{"compound": "amorphous 3:2:1 indium-gallium-zinc oxide", "system": "O atom (neighbours In at 2.02 Å (which has 5 O), In at 2.13 Å (6 O), In at 2.16 Å (5 O), In at 2.51 Å (5 O); 2.73 Å from the defect) at an O vacancy holding one H (charge +1; as H on metal; the missing O was bonded to 2 In, 1 Ga and 1 Zn; nearest metals Ga at 1.8 Å, Zn at 2.1 Å, In at 2.2 Å, In at 2.5 Å and In at 3.4 Å)", "method": "r²SCAN", "remark": "not checked against measurements; a learned potential made the glass; without the cell's charged background, about 0.2 eV higher per unit of positive charge; with the core hole its sign may differ", "initial-state O 1s binding-energy shift (relative to its element's mean in the defect-free film) [eV]": 0.60, "initial-state O 1s binding-energy shift (relative to the same atom without the defect) [eV]": 0.64}
{"compound": "amorphous In-Ga oxide (In:Ga = 3:1)", "system": "O atom (bonded to 3 In; 2.84 Å from the defect) at an O vacancy (charge 0; the missing O was bonded to 4 In; nearest metals In at 1.5 Å, In at 2.2 Å, In at 2.2 Å, In at 2.5 Å and In at 3.7 Å)", "method": "r²SCAN", "remark": "not checked against measurements; a learned potential made the glass; with the core hole its sign may differ", "initial-state O 1s binding-energy shift (relative to its element's mean in the defect-free film) [eV]": -0.38, "initial-state O 1s binding-energy shift (relative to the same atom without the defect) [eV]": 0.03}
{"compound": "amorphous In-Zn oxide (In:Zn = 1:2)", "system": "O atom (bonded to 1 In and 3 Zn; 2.26 Å from the defect) at an O vacancy (charge +2; the missing O was bonded to 2 In and 2 Zn; nearest metals In at 2.4 Å, Zn at 2.5 Å, Zn at 2.7 Å, In at 2.8 Å and Zn at 2.9 Å)", "method": "r²SCAN", "remark": "not checked against measurements; a learned potential made the glass; includes a lasting rearrangement of the glass; without the cell's charged background, about 0.2 eV higher per unit of positive charge; with the core hole its sign may differ", "initial-state O 1s binding-energy shift (relative to its element's mean in the defect-free film) [eV]": 0.20, "initial-state O 1s binding-energy shift (relative to the same atom without the defect) [eV]": 0.44}
{"compound": "amorphous In-Ga oxide (In:Ga = 1:2)", "system": "O atom (bonded to 2 In and 1 Ga; 3.51 Å from the defect) at an O vacancy (charge 0; the missing O was bonded to 2 In and 2 Ga; nearest metals In at 1.8 Å, Ga at 2.1 Å, Ga at 2.1 Å, In at 2.6 Å and Ga at 3.3 Å)", "method": "r²SCAN", "remark": "not checked against measurements; a learned potential made the glass; with the core hole its sign may differ", "initial-state O 1s binding-energy shift (relative to its element's mean in the defect-free film) [eV]": -0.08, "initial-state O 1s binding-energy shift (relative to the same atom without the defect) [eV]": 0.06}
{"compound": "amorphous InGaZnO4 generated with a cooling rate of 3 K/ps", "system": "O atom (bonded to 1 In, 1 Ga and 1 Zn; 3.99 Å from the defect) at an O vacancy with one H 2.1 Å away (charge -1; as H on metal; the missing O was bonded to 2 In, 1 Ga and 1 Zn; the metals nearest to the vacant site are In at 1.3 Å, In at 2.1 Å, Ga at 2.3 Å, Zn at 2.7 Å and Ga at 3.4 Å)", "method": "r²SCAN", "remark": "not checked against measurements; a learned potential made the glass; metals trap two of the electrons, and in HSE06 such forms are almost never as stable as charge +1; without the cell's charged background, about 0.2 eV higher per unit of positive charge; with the core hole its sign may differ", "initial-state O 1s binding-energy shift (relative to its element's mean in the defect-free film) [eV]": 0.07, "initial-state O 1s binding-energy shift (relative to the same atom without the defect) [eV]": 0.07}
{"compound": "indium gallium oxide (amorphous, 1 In per 5 Ga)", "system": "O atom (bonded to 2 In and 1 Ga; 3.55 Å from the defect) at interstitial H (charge +1; as a hydroxyl; nearest metals Ga at 2.4 Å, In at 2.6 Å, Ga at 2.7 Å, Ga at 2.9 Å and Ga at 3.0 Å)", "method": "r²SCAN", "remark": "not checked against measurements; a learned potential made the glass; without the cell's charged background, about 0.2 eV higher per unit of positive charge; with the core hole its sign may differ", "initial-state O 1s binding-energy shift (relative to its element's mean in the defect-free film) [eV]": 0.13, "initial-state O 1s binding-energy shift (relative to the same atom without the defect) [eV]": 0.07}
{"compound": "amorphous In-Ga-Zn oxide (In:Ga:Zn = 1:1:2)", "system": "O atom (bonded to 2 Ga and 1 Zn; 3.42 Å from the defect) at an O vacancy (charge 0; the missing O was bonded to 2 Ga and 1 Zn; nearest metals Ga at 1.5 Å, Ga at 1.7 Å, Zn at 2.0 Å, Zn at 3.5 Å and Ga at 3.6 Å)", "method": "r²SCAN", "remark": "not checked against measurements; a learned potential made the glass; with the core hole its sign may differ", "initial-state O 1s binding-energy shift (relative to its element's mean in the defect-free film) [eV]": 0.65, "initial-state O 1s binding-energy shift (relative to the same atom without the defect) [eV]": 0.12}
{"compound": "gallium zinc oxide (amorphous, 1 Ga per 2 Zn)", "system": "O atom (bonded to 1 Ga and 3 Zn; 3.20 Å from the defect) at an O vacancy (charge 0; the missing O was bonded to 1 Ga and 3 Zn; nearest metals Zn at 1.4 Å, Ga at 1.7 Å, Zn at 1.9 Å, Zn at 2.4 Å and Zn at 3.4 Å)", "method": "r²SCAN", "remark": "not checked against measurements; a learned potential made the glass; with the core hole its sign may differ", "initial-state O 1s binding-energy shift (relative to its element's mean in the defect-free film) [eV]": 0.04, "initial-state O 1s binding-energy shift (relative to the same atom without the defect) [eV]": -0.21}
{"compound": "gallium zinc oxide (amorphous, 2 Ga per 1 Zn)", "system": "O atom (bonded to 2 Ga and 1 Zn; 2.62 Å from the defect) at an O vacancy holding one H (charge +1; as H on metal; the missing O was bonded to 2 Ga and 1 Zn; nearest metals Ga at 2.1 Å, Zn at 2.4 Å, Ga at 2.5 Å, Ga at 2.6 Å and Zn at 3.2 Å)", "method": "r²SCAN", "remark": "not checked against measurements; a learned potential made the glass; without the cell's charged background, about 0.2 eV higher per unit of positive charge; with the core hole its sign may differ", "initial-state O 1s binding-energy shift (relative to its element's mean in the defect-free film) [eV]": 0.11, "initial-state O 1s binding-energy shift (relative to the same atom without the defect) [eV]": 0.14}
{"compound": "indium zinc oxide (amorphous, 1 In per 3 Zn)", "system": "O atom (bonded to 2 In and 1 Zn; 3.09 Å from the defect) at an O vacancy with one H 3.7 Å away (charge -1; as H on metal; the missing O was bonded to 4 Zn; the metals nearest to the vacant site are Zn at 1.3 Å, Zn at 1.7 Å, Zn at 1.7 Å, Zn at 2.8 Å and In at 3.3 Å)", "method": "r²SCAN", "remark": "not checked against measurements; a learned potential made the glass; it may ionize in a larger cell; metals trap two of the electrons, and in HSE06 such forms are almost never as stable as charge +1; includes a lasting rearrangement of the glass; without the cell's charged background, about 0.2 eV higher per unit of positive charge; with the core hole its sign may differ", "initial-state O 1s binding-energy shift (relative to its element's mean in the defect-free film) [eV]": -0.19, "initial-state O 1s binding-energy shift (relative to the same atom without the defect) [eV]": 0.11}
{"compound": "indium zinc oxide (amorphous, 1 In per 5 Zn)", "system": "O atom (bonded to 4 Zn; 2.93 Å from the defect) at an O vacancy holding one H (charge +1; as H on metal; the missing O was bonded to 4 Zn; nearest metals Zn at 1.9 Å, Zn at 2.0 Å, Zn at 2.1 Å, Zn at 2.1 Å and Zn at 3.5 Å)", "method": "r²SCAN", "remark": "not checked against measurements; a learned potential made the glass; without the cell's charged background, about 0.2 eV higher per unit of positive charge; with the core hole its sign may differ", "initial-state O 1s binding-energy shift (relative to its element's mean in the defect-free film) [eV]": 0.69, "initial-state O 1s binding-energy shift (relative to the same atom without the defect) [eV]": 0.50}
{"compound": "amorphous In2O3", "system": "O atom (bonded to 4 In; 3.12 Å from the defect) at interstitial H (charge +1; as a hydroxyl; nearest metals In at 2.5 Å, In at 2.6 Å, In at 2.7 Å, In at 2.8 Å and In at 3.0 Å)", "method": "r²SCAN", "remark": "not checked against measurements; a learned potential made the glass; without the cell's charged background, about 0.2 eV higher per unit of positive charge; with the core hole its sign may differ", "initial-state O 1s binding-energy shift (relative to its element's mean in the defect-free film) [eV]": 0.14, "initial-state O 1s binding-energy shift (relative to the same atom without the defect) [eV]": 0.06}
{"compound": "amorphous 1:2:1 indium-gallium-zinc oxide", "system": "O atom (bonded to 2 In and 2 Zn; 3.31 Å from the defect) at an O vacancy holding one H (charge +1; as H on metal; the missing O was bonded to 1 In and 2 Ga; nearest metals Ga at 1.6 Å, Ga at 2.8 Å, In at 2.8 Å, In at 2.9 Å and Zn at 3.2 Å)", "method": "r²SCAN", "remark": "not checked against measurements; a learned potential made the glass; without the cell's charged background, about 0.2 eV higher per unit of positive charge; with the core hole its sign may differ", "initial-state O 1s binding-energy shift (relative to its element's mean in the defect-free film) [eV]": -0.29, "initial-state O 1s binding-energy shift (relative to the same atom without the defect) [eV]": 0.12}
{"compound": "amorphous 4:1:1 indium-gallium-zinc oxide", "system": "O atom (bonded to 3 In; 3.81 Å from the defect) at interstitial H (charge -1; as H on metal; nearest metals In at 1.8 Å, In at 2.1 Å, Zn at 3.0 Å, In at 3.1 Å and In at 3.4 Å)", "method": "r²SCAN", "remark": "not checked against measurements; a learned potential made the glass; usually not the lowest form at this charge; without the cell's charged background, about 0.2 eV higher per unit of positive charge; with the core hole its sign may differ", "initial-state O 1s binding-energy shift (relative to its element's mean in the defect-free film) [eV]": -0.20, "initial-state O 1s binding-energy shift (relative to the same atom without the defect) [eV]": -0.02}
{"compound": "gallium zinc oxide (amorphous, 1 Ga per 1 Zn)", "system": "O atom (neighbours Ga at 1.81 Å (which has 4 O), Ga at 1.84 Å (4 O), Zn at 2.11 Å (4 O); 3.52 Å from the defect) at an O vacancy (charge +2; the missing O was bonded to 2 Ga and 1 Zn; nearest metals Zn at 2.5 Å, Ga at 2.9 Å, Ga at 2.9 Å, Zn at 2.9 Å and Ga at 3.1 Å)", "method": "r²SCAN", "remark": "not checked against measurements; a learned potential made the glass; includes a lasting rearrangement of the glass; without the cell's charged background, about 0.2 eV higher per unit of positive charge; with the core hole its sign may differ", "initial-state O 1s binding-energy shift (relative to its element's mean in the defect-free film) [eV]": -0.49, "initial-state O 1s binding-energy shift (relative to the same atom without the defect) [eV]": -0.98}
{"compound": "indium zinc oxide (amorphous, 5 In per 1 Zn)", "system": "O atom (bonded to 4 In; 3.04 Å from the defect) at an O vacancy holding two H (charge 0; as two H on metals; the missing O was bonded to 2 In and 1 Zn; nearest metals Zn at 1.9 Å, In at 2.2 Å, In at 2.4 Å, Zn at 3.2 Å and In at 3.4 Å)", "method": "r²SCAN", "remark": "not checked against measurements; a learned potential made the glass; the structure isn't a minimum in HSE06; with the core hole its sign may differ", "initial-state O 1s binding-energy shift (relative to its element's mean in the defect-free film) [eV]": 0.69, "initial-state O 1s binding-energy shift (relative to the same atom without the defect) [eV]": 0.13}
{"compound": "gallium zinc oxide (amorphous, 1 Ga per 5 Zn)", "system": "O atom (bonded to 1 Ga and 3 Zn; 3.49 Å from the defect) at an O vacancy holding one H (charge -1; as H on metal; the missing O was bonded to 1 Ga and 3 Zn; nearest metals Zn at 1.6 Å, Zn at 2.2 Å, Zn at 2.2 Å, Ga at 2.3 Å and Zn at 3.3 Å)", "method": "r²SCAN", "remark": "not checked against measurements; a learned potential made the glass; it may ionize in a larger cell; metals trap two of the electrons, and in HSE06 such forms are almost never as stable as charge +1; without the cell's charged background, about 0.2 eV higher per unit of positive charge; with the core hole its sign may differ", "initial-state O 1s binding-energy shift (relative to its element's mean in the defect-free film) [eV]": 0.46, "initial-state O 1s binding-energy shift (relative to the same atom without the defect) [eV]": -0.02}
{"compound": "amorphous 5:1:6 indium-gallium-zinc oxide", "system": "O atom (bonded to 1 In and 2 Zn; 3.99 Å from the defect) at interstitial H (charge +1; as a hydroxyl; nearest metals Zn at 2.2 Å, In at 2.5 Å, Zn at 2.5 Å, In at 2.5 Å and In at 2.6 Å)", "method": "r²SCAN", "remark": "not checked against measurements; a learned potential made the glass; without the cell's charged background, about 0.2 eV higher per unit of positive charge; with the core hole its sign may differ", "initial-state O 1s binding-energy shift (relative to its element's mean in the defect-free film) [eV]": -0.13, "initial-state O 1s binding-energy shift (relative to the same atom without the defect) [eV]": 0.00}
{"compound": "indium zinc oxide (amorphous, 2 In per 1 Zn)", "system": "O atom (bonded to 2 In and 1 Zn; to 3 In and 1 Zn without the defect; 3.68 Å from the defect) at interstitial H (charge -1; as a hydroxyl; nearest metals Zn at 2.5 Å, In at 2.6 Å, In at 2.6 Å, Zn at 2.7 Å and In at 2.9 Å)", "method": "r²SCAN", "remark": "not checked against measurements; a learned potential made the glass; it may ionize in a larger cell; metals trap two of the electrons, and in HSE06 such forms are almost never as stable as charge +1; includes a lasting rearrangement of the glass; without the cell's charged background, about 0.2 eV higher per unit of positive charge; with the core hole its sign may differ", "initial-state O 1s binding-energy shift (relative to its element's mean in the defect-free film) [eV]": -0.28, "initial-state O 1s binding-energy shift (relative to the same atom without the defect) [eV]": -0.11}
{"compound": "amorphous 2:1:3 indium-gallium-zinc oxide", "system": "O atom (neighbours Zn at 1.99 Å (which has 4 O), Zn at 2.00 Å (4 O), In at 2.33 Å (6 O), In at 2.42 Å (6 O), In at 2.58 Å (6 O); 2.69 Å from the defect) at an O vacancy holding one H (charge -1; as H on metal; the missing O was bonded to 1 In and 3 Zn; nearest metals Zn at 2.0 Å, Zn at 2.2 Å, In at 2.2 Å, Zn at 2.4 Å and Zn at 3.2 Å)", "method": "r²SCAN", "remark": "not checked against measurements; a learned potential made the glass; it may ionize in a larger cell; metals trap two of the electrons, and in HSE06 such forms are almost never as stable as charge +1; without the cell's charged background, about 0.2 eV higher per unit of positive charge; with the core hole its sign may differ", "initial-state O 1s binding-energy shift (relative to its element's mean in the defect-free film) [eV]": -0.06, "initial-state O 1s binding-energy shift (relative to the same atom without the defect) [eV]": 0.34}
{"compound": "amorphous In-Ga-Zn oxide (In:Ga:Zn = 3:1:1)", "system": "O atom (bonded to 3 In and 1 Zn; 2.62 Å from the defect) at interstitial H (charge -1; as H on metal; nearest metals Zn at 1.9 Å, In at 1.9 Å, In at 2.1 Å, In at 3.1 Å and In at 3.2 Å)", "method": "r²SCAN", "remark": "not checked against measurements; a learned potential made the glass; usually not the lowest form at this charge; includes a lasting rearrangement of the glass; without the cell's charged background, about 0.2 eV higher per unit of positive charge; with the core hole its sign may differ", "initial-state O 1s binding-energy shift (relative to its element's mean in the defect-free film) [eV]": -0.35, "initial-state O 1s binding-energy shift (relative to the same atom without the defect) [eV]": -0.24}
{"compound": "indium gallium oxide (amorphous, 2 In per 1 Ga)", "system": "O atom (bonded to 3 In and 1 Ga; 3.09 Å from the defect) (the lower in shift of 2 such) at an O vacancy holding one H (charge +1; as H on metal; the missing O was bonded to 2 In and 1 Ga; nearest metals Ga at 1.9 Å, In at 2.1 Å, In at 2.7 Å, In at 3.3 Å and In at 3.5 Å)", "method": "r²SCAN", "remark": "not checked against measurements; a learned potential made the glass; without the cell's charged background, about 0.2 eV higher per unit of positive charge; with the core hole its sign may differ", "initial-state O 1s binding-energy shift (relative to its element's mean in the defect-free film) [eV]": 0.18, "initial-state O 1s binding-energy shift (relative to the same atom without the defect) [eV]": 0.04}
{"compound": "amorphous 2:3:1 indium-gallium-zinc oxide", "system": "O atom (bonded to 2 In, 1 Ga and 1 Zn; 2.83 Å from the defect) at interstitial H (charge -1; as H on metal; nearest metals Zn at 1.6 Å, Zn at 1.8 Å, In at 2.6 Å, Ga at 3.1 Å and Ga at 3.4 Å)", "method": "r²SCAN", "remark": "not checked against measurements; a learned potential made the glass; usually not the lowest form at this charge; includes a lasting rearrangement of the glass; without the cell's charged background, about 0.2 eV higher per unit of positive charge; with the core hole its sign may differ", "initial-state O 1s binding-energy shift (relative to its element's mean in the defect-free film) [eV]": -0.45, "initial-state O 1s binding-energy shift (relative to the same atom without the defect) [eV]": -0.05}
{"compound": "amorphous In-Ga-Zn oxide (In:Ga:Zn = 2:1:1)", "system": "O atom (bonded to 2 Ga and 1 Zn; 2.83 Å from the defect) at interstitial H (charge +1; as a hydroxyl; nearest metals Zn at 2.5 Å, In at 2.5 Å, Ga at 2.7 Å, In at 2.7 Å and In at 2.9 Å)", "method": "r²SCAN", "remark": "not checked against measurements; a learned potential made the glass; includes a lasting rearrangement of the glass; without the cell's charged background, about 0.2 eV higher per unit of positive charge; with the core hole its sign may differ", "initial-state O 1s binding-energy shift (relative to its element's mean in the defect-free film) [eV]": -0.33, "initial-state O 1s binding-energy shift (relative to the same atom without the defect) [eV]": -0.07}
{"compound": "amorphous In-Ga-Zn oxide (In:Ga:Zn = 4:2:3)", "system": "O atom (bonded to 3 In and 1 Ga; 2.70 Å from the defect) at an O vacancy holding one H (charge -1; as H on metal; the missing O was bonded to 2 In and 1 Ga; nearest metals In at 1.8 Å, In at 1.8 Å, Ga at 2.1 Å, In at 3.1 Å and Ga at 3.2 Å)", "method": "r²SCAN", "remark": "not checked against measurements; a learned potential made the glass; it may ionize in a larger cell; metals trap two of the electrons, and in HSE06 such forms are almost never as stable as charge +1; without the cell's charged background, about 0.2 eV higher per unit of positive charge; with the core hole its sign may differ", "initial-state O 1s binding-energy shift (relative to its element's mean in the defect-free film) [eV]": 0.38, "initial-state O 1s binding-energy shift (relative to the same atom without the defect) [eV]": -0.04}
{"compound": "amorphous 1:4:1 indium-gallium-zinc oxide", "system": "O atom (bonded to 1 In, 2 Ga and 1 Zn; 3.61 Å from the defect) at an O vacancy (charge 0; the missing O was bonded to 2 Ga and 1 Zn; nearest metals Ga at 1.5 Å, Ga at 1.6 Å, Zn at 2.7 Å, Ga at 3.0 Å and Ga at 3.5 Å)", "method": "r²SCAN", "remark": "not checked against measurements; a learned potential made the glass; with the core hole its sign may differ", "initial-state O 1s binding-energy shift (relative to its element's mean in the defect-free film) [eV]": 0.58, "initial-state O 1s binding-energy shift (relative to the same atom without the defect) [eV]": 0.49}
{"compound": "amorphous Ga2O3", "system": "O atom (bonded to 3 Ga; 3.33 Å from the defect) (the lower in shift of 2 such) at an O vacancy (charge +2; the missing O was bonded to 3 Ga; nearest metals Ga at 1.7 Å, Ga at 2.0 Å, Ga at 2.8 Å, Ga at 3.3 Å and Ga at 3.3 Å)", "method": "r²SCAN", "remark": "not checked against measurements; a learned potential made the glass; includes a lasting rearrangement of the glass; without the cell's charged background, about 0.2 eV higher per unit of positive charge; with the core hole its sign may differ", "initial-state O 1s binding-energy shift (relative to its element's mean in the defect-free film) [eV]": 0.38, "initial-state O 1s binding-energy shift (relative to the same atom without the defect) [eV]": 0.22}
{"compound": "amorphous In-Ga-Zn oxide (In:Ga:Zn = 1:3:6)", "system": "O atom (bonded to 1 Ga and 3 Zn; to 3 Zn without the defect; 2.62 Å from the defect) at interstitial H (charge -1; as a hydroxyl; nearest metals Zn at 2.5 Å, Ga at 2.5 Å, Zn at 2.5 Å, Ga at 2.7 Å and Zn at 3.0 Å)", "method": "r²SCAN", "remark": "not checked against measurements; a learned potential made the glass; metals trap two of the electrons, and in HSE06 such forms are almost never as stable as charge +1; includes a lasting rearrangement of the glass; without the cell's charged background, about 0.2 eV higher per unit of positive charge; with the core hole its sign may differ", "initial-state O 1s binding-energy shift (relative to its element's mean in the defect-free film) [eV]": -0.22, "initial-state O 1s binding-energy shift (relative to the same atom without the defect) [eV]": 0.43}
{"compound": "indium gallium oxide (amorphous, 1 In per 1 Ga)", "system": "O atom (bonded to 3 In; 2.95 Å from the defect) at interstitial H (charge -1; as H on metal; nearest metals Ga at 1.8 Å, In at 1.9 Å, In at 3.0 Å, In at 3.6 Å and In at 3.7 Å)", "method": "r²SCAN", "remark": "not checked against measurements; a learned potential made the glass; usually not the lowest form at this charge; includes a lasting rearrangement of the glass; without the cell's charged background, about 0.2 eV higher per unit of positive charge; with the core hole its sign may differ", "initial-state O 1s binding-energy shift (relative to its element's mean in the defect-free film) [eV]": -0.72, "initial-state O 1s binding-energy shift (relative to the same atom without the defect) [eV]": -0.30}
{"compound": "indium zinc oxide (amorphous, 1 In per 1 Zn)", "system": "O atom (bonded to 1 In and 2 Zn; 3.07 Å from the defect) at an O vacancy holding one H (charge -1; as H on metal; the missing O was bonded to 1 In and 2 Zn; nearest metals Zn at 1.7 Å, In at 1.9 Å, Zn at 2.0 Å, Zn at 3.1 Å and Zn at 3.4 Å)", "method": "r²SCAN", "remark": "not checked against measurements; a learned potential made the glass; it may ionize in a larger cell; metals trap two of the electrons, and in HSE06 such forms are almost never as stable as charge +1; without the cell's charged background, about 0.2 eV higher per unit of positive charge; with the core hole its sign may differ", "initial-state O 1s binding-energy shift (relative to its element's mean in the defect-free film) [eV]": 0.04, "initial-state O 1s binding-energy shift (relative to the same atom without the defect) [eV]": 0.08}
{"compound": "amorphous 10:1:1 indium-gallium-zinc oxide", "system": "O atom (bonded to 3 In; 3.90 Å from the defect) at interstitial H (charge -1; as a hydroxyl; nearest metals In at 2.5 Å, In at 2.6 Å, In at 2.7 Å, In at 2.7 Å and In at 3.0 Å)", "method": "r²SCAN", "remark": "not checked against measurements; a learned potential made the glass; it may ionize in a larger cell; metals trap two of the electrons, and in HSE06 such forms are almost never as stable as charge +1; includes a lasting rearrangement of the glass; without the cell's charged background, about 0.2 eV higher per unit of positive charge; with the core hole its sign may differ", "initial-state O 1s binding-energy shift (relative to its element's mean in the defect-free film) [eV]": -0.40, "initial-state O 1s binding-energy shift (relative to the same atom without the defect) [eV]": -0.23}
{"compound": "amorphous 2:1:2 indium-gallium-zinc oxide", "system": "O atom (bonded to 2 In and 2 Zn; 3.32 Å from the defect) at interstitial H (charge +1; as a hydroxyl; nearest metals Zn at 2.5 Å, In at 2.7 Å, Zn at 2.7 Å, In at 2.8 Å and In at 3.5 Å)", "method": "r²SCAN", "remark": "not checked against measurements; a learned potential made the glass; includes a lasting rearrangement of the glass; without the cell's charged background, about 0.2 eV higher per unit of positive charge; with the core hole its sign may differ", "initial-state O 1s binding-energy shift (relative to its element's mean in the defect-free film) [eV]": 0.30, "initial-state O 1s binding-energy shift (relative to the same atom without the defect) [eV]": 0.06}